Ga2O3 in the amorphous phase, O atom (bonded to 3 Ga; to 4 Ga without the defect; 3.63 Å from the defect) at interstitial H (charge +1; as a hydroxyl; nearest metals Ga at 2.4 Å, Ga at 2.5 Å, Ga at 3.0 Å, Ga at 3.3 Å and Ga at 3.4 Å)
functional: HSE06 on r2SCAN geometries
remark: such values missed their lab check; a learned potential made the glass
¹⁷O NMR quadrupolar coupling parameter C_Q: 3.26 MHz

bare W(110) surface, Si2Cl6 adsorbed on a full inhibitor layer of aniline (bound by aniline → C6H6N* + ½ H2; 2.0 per nm²), 1.48 nm² cell
functional: transition-state theory on rev-vdW-DF2//r2SCAN+rVV10
remark: not checked against measurements; with estimated vibrations
kB T² d ln k_des/dT for molecular desorption at 400 °C: 2.09 eV
250 °C rate constant for desorption as the intact molecule, as log10(k/s⁻¹): -2.5
400 °C rate constant for desorption as the intact molecule, as log10(k/s⁻¹): 2.0
550 °C rate constant for desorption as the intact molecule, as log10(k/s⁻¹): 4.8

the gas-phase reaction ReO3(OH) → ReO3 + OH
functional: a collision-limit estimate on ωB97M-V//PBE0-D3(BJ)
remark: not checked against measurements
upper limit of log10 k∞ (k∞ in s⁻¹) at 200 °C: -29.7
upper limit of log10 k∞ (k∞ in s⁻¹) at 300 °C: -21.5
upper limit of log10 k∞ (k∞ in s⁻¹) at 400 °C: -15.7

Sc(cyclo[C(CH2)CHCHCHCH]) adsorbed on Al/Sc-terminated Al3Sc(111)
functional: rev-vdW-DF2
adsorbate net charge from Bader charge analysis: 0.05 e
work function shift on adsorption at 1 adsorbate per 1.16 nm²: -0.64 eV
highest adsorbate normal-mode frequency (harmonic approximation): 3132 cm⁻¹

Cu in Fm-3m, interstitial N paired with Mg substituting for Cu, 108-site supercell
functional: PBEsol on rescaled r2SCAN geometries
remark: not checked against measurements
E_bind for the most energetically favourable geometry found (positive if bound): 0.339 eV

aqueous cleavage of the Ge-O bond of GeH(GeH3)2-OH (a cluster model of germanium) by HF with H3O⁺, 3 further explicit waters, etchant at 1 mol/L, its parts already together, associative path
functional: r2SCAN-D4/SMD//B3LYP-D4
remark: this method missed its lab check; the change with temperature is unreliable; rough, as its top isn't a saddle
lg(k/s⁻¹) per bond from Eyring theory at 80 °C and c(preassociated etchant) = 1 mol/L: 8.7

Si, Cu in an interstitial position, net spin 0 μB at charge +1 and 1 μB at charge 0
functional: DD-r2SCAN
remark: such values missed their lab check
Franck–Condon shift dFC in charge state +1, from the geometry of charge state 0: 0.01 eV
HR factor, q = +1, starting at the q = 0 geometry: 0.26
ħω_eff, charge state q = +1, along the +1/0 configuration coordinate: 37 meV
Franck–Condon shift dFC in charge state 0, from the geometry of charge state +1: 0.01 eV
HR factor, q = 0, starting at the q = +1 geometry: 0.26
ħω_eff, charge state q = 0, along the +1/0 configuration coordinate: 36 meV

transition state of the gas-phase reaction MoOF4 + cyclo[NHSiH2NHSiH2] → MoO(cyclo[NSiH2NHSiH2])F3 + HF, singlet path; second reactant: a molecular model of a silazane ring of two Si; surface modeled: silicon nitride
functional: ωB97X-V
absolute frequency of the imaginary mode: 728 cm⁻¹
net charge of the first reactant fragment from Hirshfeld population analysis: -0.09 e